{"compound": "amorphous In-Ga-O with In:Ga = 1:5", "system": "Ga atom (bonded to 4 O; 3.37 Å from the defect) at interstitial H (charge +1; as a hydroxyl; nearest metals Ga at 2.4 Å, Ga at 2.5 Å, Ga at 2.6 Å, Ga at 3.0 Å and Ga at 3.4 Å)", "method": "r2SCAN", "remark": "such values missed their lab check; a learned potential made the glass", "⁷¹Ga quadrupolar coupling constant C_Q [MHz]": 21.3, "electric-field-gradient (EFG) asymmetry η": 0.83}